At the HSE06+D3(BJ) level, Mo2SSe3 (C2/m, monoclinic) shows an average volume per atom of 18 Å^3/atom.
At the r2SCAN+D3(BJ)-ATM level, In4AsPSb2 (I-4, tetragonal) (+1% axial strain in the [001] direction) shows an average volume per atom of 31 Å^3/atom.
At the LDA level, SnTiGe2Te2 (P4mm, tetragonal) (+2.4% axial strain in the [001] direction) shows an average volume per atom of 22 Å^3/atom.
At the vdW-DF3-opt2 level, RbBaHgSb (F-43m, cubic) shows an average volume per atom of 37 Å^3/atom.
At the PBEsol level, MgZnO2 (P-4m2, tetragonal) (+1% axial strain in the [001] direction) shows an average volume per atom of 12 Å^3/atom.
According to r2SCAN, W3NbC2Si2 (P3m1, trigonal) has an average volume per atom of 13 Å^3/atom.
At the SevenNet-l3i5 (machine-learned potential) level, NbWMo4 (Cmm2) shows an average volume per atom of 16 Å^3/atom.
According to HSE06, CoMo3 (Immm) (+0.5% uniaxial strain along [001]) has an average volume per atom of 15 Å^3/atom.